Simulation summary

Q: What does r2SCAN give for Sn2ZnSr in P2_1/m?
A: The mean Bader basin volume (Sr) is 21.2 Å³, the mean Bader basin volume (Zn) is 20.2 Å³ and the mean Bader basin volume (Sn) is 34.0 Å³.

Q: What does r2SCAN give for CeAu2Cd in Fm-3m?
A: The mean Bader basin volume (Ce) is 19.5 Å³, the mean Bader basin volume (Au) is 25.4 Å³ and the mean Bader basin volume (Cd) is 19.7 Å³.

Q: What does r2SCAN give for FeSc4Se in Pnma?
A: The mean Bader basin volume (Sc) is 14.0 Å³, the mean Bader basin volume (Fe) is 34.9 Å³ and the mean Bader basin volume (Se) is 31.4 Å³.

Task: estimate the r2SCAN result for Sc3Ge7 in Cmmm.
Answer: mean Bader basin volume (Sc) 11.3 Å³ and mean Bader basin volume (Ge) 21.1 Å³

Q: What does r2SCAN+U give for Fe2K4Cs2O5 in C2/m?
A: The mean Bader basin volume (Cs) is 35.3 Å³, the mean Bader basin volume (K) is 19.8 Å³, the mean Bader basin volume (Fe) is 16.4 Å³ and the mean Bader basin volume (O) is 18.6 Å³.

Q: What does r2SCAN give for RhHf2Ge in P2_1/m?
A: The mean Bader basin volume (Hf) is 14.5 Å³, the mean Bader basin volume (Rh) is 22.8 Å³ and the mean Bader basin volume (Ge) is 21.8 Å³.

Q: What does r2SCAN give for ZrMnSb2 in C2/m?
A: The mean Bader basin volume (Zr) is 16.1 Å³, the mean Bader basin volume (Mn) is 15.2 Å³ and the mean Bader basin volume (Sb) is 31.8 Å³.

Q: What does r2SCAN give for Ag2HfF6 in P21/c?
A: The mean Bader basin volume (Ag) is 20.4 Å³, the mean Bader basin volume (Hf) is 9.7 Å³ and the mean Bader basin volume (F) is 15.4 Å³.

Q: What does r2SCAN+U give for Ni2ZnRb3F9 in P-3m1?
A: The mean Bader basin volume (Rb) is 21.1 Å³, the mean Bader basin volume (Zn) is 8.5 Å³, the mean Bader basin volume (Ni) is 8.8 Å³ and the mean Bader basin volume (F) is 12.8 Å³.

Task: estimate the r2SCAN result for Ni5Co2V in Fmm2.
Answer: mean Bader basin volume (V) 9.2 Å³, mean Bader basin volume (Co) 10.7 Å³ and mean Bader basin volume (Ni) 11.2 Å³

Q: What does r2SCAN give for CoAgSe2 in C2/m?
A: The mean Bader basin volume (Ag) is 25.2 Å³, the mean Bader basin volume (Co) is 10.2 Å³ and the mean Bader basin volume (Se) is 22.4 Å³.

Task: estimate the r2SCAN result for WSr2NaO6 in P2_1/c.
Answer: mean Bader basin volume (Na) 7.6 Å³, mean Bader basin volume (Sr) 16.6 Å³, mean Bader basin volume (W) 8.5 Å³ and mean Bader basin volume (O) 14.9 Å³

Task: estimate the r2SCAN+rVV10 result for Cs2NaCmCl6 in Fm-3m.
Answer: mean Bader basin volume (Cs) 39.5 Å³, mean Bader basin volume (Na) 8.5 Å³, mean Bader basin volume (Cm) 18.6 Å³ and mean Bader basin volume (Cl) 34.1 Å³

Task: estimate the r2SCAN+rVV10 result for AuLaTeS in Pbcm.
Answer: mean Bader basin volume (La) 21.6 Å³, mean Bader basin volume (Au) 23.8 Å³, mean Bader basin volume (Te) 29.3 Å³ and mean Bader basin volume (S) 25.8 Å³

Q: What does r2SCAN+rVV10 give for PbNa2GeCl6 in R3?
A: The mean Bader basin volume (Na) is 9.2 Å³, the mean Bader basin volume (Pb) is 25.7 Å³, the mean Bader basin volume (Ge) is 18.3 Å³ and the mean Bader basin volume (Cl) is 33.8 Å³.

Task: estimate the r2SCAN result for HfZr3 in Imm2.
Answer: mean Bader basin volume (Hf) 26.4 Å³ and mean Bader basin volume (Zr) 22.1 Å³